Computed values

cubic LuO6Ra2Ta (space group Fm-3m) | r²SCAN + spin-orbit coupling | spin-orbit-induced spin splitting in the valence band: 0.00 meV | linear-in-k valence-band spin-splitting parameter: 0.00 eV Å | spin-splitting energy ΔE (CB): 0.00 meV | spin-splitting coefficient α_CB: 0.00 eV Å
monoclinic Ba3Ga4Sr7 (space group C2/m) | r2SCAN | μ_0M_s: 0.038 T | spin polarization at E_F: -76 %
monoclinic GeH2Rb (space group C2) | r²SCAN + spin-orbit coupling | bandgap (r2SCAN, SOC included): 2.36 eV
monoclinic CuI6Zr (space group C2) | r²SCAN+U+rVV10 | Cu–I nearest-neighbor distance: 2.57 angstrom | Zr–I nearest-neighbor distance: 2.75 angstrom
rhombohedral Ag3Bi2K2Rb (space group R-3m) | r²SCAN shifted to the HSE06 gap + spin-orbit coupling | refractive index at 589 nm (E ⊥ c): 4.26 | refractive index n_c at 589 nm: 4.95
monoclinic NbNiSe3 (space group P21/m) | r²SCAN+rVV10 | bulk modulus B_0: 37 GPa
monoclinic BiSbTe3 (space group P21/m) | r²SCAN+rVV10 | volume: 35 Å3/atom
tetragonal AgMg2Pd3 (space group P4/mmm) | r2SCAN | CIELAB lightness: 82 | a* (CIELAB colour): 3 | b* value: 5 | C*_ab: 5
Ba2LaCu2NbO8 (space group I4/mcm) | r2SCAN | Pugh's ductility index (B/G): 1.81 | longitudinal sound velocity: 5.89 km s⁻¹ | v_t: 3.33 km s⁻¹ | v_m: 3.70 km s⁻¹ | Debye temperature T_D: 462 K | lower limit of lattice thermal conductivity: 1.2 W/m-K
triclinic C12H16Br2O2 (space group P-1) | HSE06 | calculated band gap: 4.4 eV
monoclinic GaIrMnO6 (space group C2/c) | r²SCAN+U shifted to the HSE06 gap | principal refractive index at 589 nm (axis inclined 30° to c): 2.61 | refractive index n along [010] at λ = 589 nm: 3.56 | refractive index n at 34° from [100] (λ = 589 nm): 3.09
tetragonal Al2AuLaRh (space group P4/nmm) | r2SCAN | volume: 20 Å3/atom
rhombohedral Au2PdSn4 (space group R-3m) | r2SCAN | volume: 23 Å3/atom
orthorhombic Ga5La3 (space group Cmcm) | r2SCAN | interband ε_2 at 0.5 eV: 73 | interband ε_2 at 0.75 eV: 32 | interband ε_2 at 1 eV: 25 | interband ε_2 at 1.25 eV: 23 | interband ε_2 at 1.5 eV: 25 | interband ε_2 at 2 eV: 21
orthorhombic CuNi (space group Pmmn) | r2SCAN | shear modulus of elasticity: 68.7 GPa | tensile modulus: 184 GPa | Poisson's ratio (μ): 0.34 | crystallographic density D_x: 9.29 g/cm3 | incompressibility K: 191 GPa | universal elastic anisotropy (A_U): 0.49 [lab value: Cu0.5Ni0.5 (alloy, Fm-3m): Young's modulus = 200 GPa (film, homogeneous annealed foil, (111) texture, in-plane, microtensile test)]
YPt2Zn3 (space group P6/mmm) | r2SCAN | optical dielectric constant (real part, 633 nm): -10 | ε_2 at 633 nm: 7.4
orthorhombic Co5GeLa12 (space group Immm) | r2SCAN | D(E_F): 0.66 per eV per atom
orthorhombic Al2Sc3Zn3 (space group Cmcm) | r2SCAN | Al-site V_zz: 1.44 ×10²¹ V/m² | η of the EFG at Al: 0.67 | size of the Al NMR quadrupolar coupling C_Q: 5.10 MHz | highest zero-field quadrupole resonance frequency of the Al nuclei: 1.43 MHz
rhombohedral GaS (space group R-3m) | r²SCAN+rVV10 | hole effective mass m_h* in the (001) plane: 2.3 m₀ | hole effective mass along the c axis: 0.20 m₀
orthorhombic Hg11K3 (space group Immm) | r2SCAN (remark: metallic, and in good metals electrons carry most of the heat) | Pugh's ductility index (B/G): 4.17 | longitudinal sound velocity: 1.55 km s⁻¹ | v_t: 0.66 km s⁻¹ | v_m: 0.75 km s⁻¹ | Debye temperature T_D: 72 K | lower limit of lattice thermal conductivity: 0.17 W/m-K
rhombohedral Po2ScTl (space group R-3m) | r²SCAN+rVV10 | Po-site V_zz: 8.44 ×10²¹ V/m² | η of the EFG at Po: 0.00
tetragonal Ag2Se (space group P4/nmm) | r²SCAN + spin-orbit coupling | bandgap (r2SCAN, SOC included): 0.49 eV [lab value: Ag2Se (P212121): band gap = 0.08 eV (293 K)]
trigonal Ga5La3O14Ta (space group P321) | r2SCAN | volume-normalized absorption cross section of a small nanosphere in water (400–700 nm): 1.8 μm²/μm³ | volume-normalized absorption cross section of a small nanosphere in water (700–1350 nm): 6.9 μm²/μm³
orthorhombic CsF6RhZn (space group Imma) | r2SCAN | average Cs Bader charge: 0.95 e | average Zn Bader charge: 1.54 e | average Rh Bader charge: 1.68 e | average F Bader charge: -0.70 e
orthorhombic Co2LaZn5 (space group Immm) | r2SCAN | width of the photon-energy range with hyperbolic dispersion: 0.00 eV | mean interband ε″ (800–2500 nm): 53
orthorhombic Ba2BiInSe5 (space group Cmc21) | r²SCAN+rVV10 | effective mass of electrons: 0.25 m₀
Ba2MgGa3Al4 (space group P-4m2) | r2SCAN | Ga–Al nearest-neighbor distance: 2.65 angstrom | Mg–Al nearest-neighbor distance: 2.76 angstrom | Ba–Ga nearest-neighbor distance: 3.47 angstrom
monoclinic HfK2SnTe4 (space group P2/m) | r²SCAN+rVV10 | average Bader volume of K: 22.5 Å3 | average Bader volume of Hf: 15.8 Å3 | average Bader volume of Sn: 24.7 Å3 | average Bader volume of Te: 46.0 Å3
trigonal HfO9Sr3Ti2 (space group P-3m1) | r2SCAN | stiffness matrix element C11: 331 GPa | stiffness matrix element C12: 107 GPa | stiffness matrix element C13: 112 GPa | stiffness matrix element C33: 316 GPa | stiffness matrix element C44: 120 GPa | stiffness matrix element C14: -8.6 GPa
cubic CuGaHfRh (space group F-43m) | r2SCAN | D(E_F): 0.54 per eV per atom
triclinic C14H20Cl4N2O4U (space group P-1) | r²SCAN+rVV10 | stiffness matrix element C45: -4.5 GPa | stiffness matrix element C46: 0.1 GPa | stiffness matrix element C56: 0.9 GPa
tetragonal GaMg2Sn (space group P4/mmm) | r2SCAN | volume-normalized absorption cross section of a small nanosphere in water (400–700 nm): 8.3 μm²/μm³ | volume-normalized absorption cross section of a small nanosphere in water (700–1350 nm): 3.9 μm²/μm³